With DFT (PBEsol), we obtain for germanium(IV) selenide (GeSe2) (Fdd2) ([100], [010] shear strain component = +1.8%) a CBM effective mass of 1.01 m0.
Calculations on Nb4Cu3Rh (Pmmm) with DFT (r2SCAN) yield a ρ_calc of 9.227 g cm⁻³, a mean nearest-neighbour distance of 2.748 Å, a lattice constant a of 3.874 Å, a b-axis length of 3.948 Å, a c of 7.826 Å and a ⟨d⟩ from the Cu site to its 12 NNs of 2.764 Å.
With DFT-LDA, we obtain for Hf2Ir2Co2InPb (P-4m2) a magnetic moment per atom of 0.3 μB/atom.
With DFT (r2SCAN), we obtain for HfMnPtRh (F-43m) a formation energy per atom of -0.9 eV/atom.
Calculations on NbSiC2 (P3m1) with DFT (r2SCAN) yield a N(E) within ~0.4 eV of E_F of 0.368 states/eV per atom.
With DFT (PBEsol), we obtain for Mg4CdHgTe6 (P1) a CBM effective mass of 0.14 m0.
With TPSS, we obtain for Pb3S2Te (Immm) (remark: doubtful) a CBM effective mass of 0.15 m0.
With rVV10, we obtain for C18H12F4 (P-1) ([010] axis strained uniaxially by -2%) (remark: doubtful) a CBM effective mass of 1.91 m0.
Calculations on RhCo2Ni8 (C2/m) (-1.6% biaxial strain parallel to (010)) with DFT (PBEsol) yield a mean atomic volume of 11 Å³/atom.
With DFT (PBEsol), we obtain for MgHg5Te6 (P3m1) ([11-20] axis strained uniaxially by +1%) a mean atomic volume of 35 Å³/atom.
Calculations on Ag4Cd2SiGeS8 (Pm) (+2% biaxial strain in the (001) plane, other dimensions held) with DFT (PBEsol) yield a direction-averaged hole mass m_h (harmonic mean) of 0.550 m0, a ΔE vs. the undeformed cell of 7.241 meV/atom and a half-trace of the in-plane stress tensor (compression negative) of 2.648 GPa.
Calculations on Rb2GeSb2 (Ibam) with SevenNet-0+D3(BJ) (machine-learned potential) yield a G_H of 6.02 GPa, a Young's modulus (Voigt–Reuss–Hill average) of 15.58 GPa, a ν_VRH of 0.294, a longitudinal wave speed c_L in a polycrystal of 2.242 km s⁻¹, a transverse elastic wave velocity in the polycrystal of 1.211 km s⁻¹ and a Debye temperature from elastic wave velocities of 118.3 K.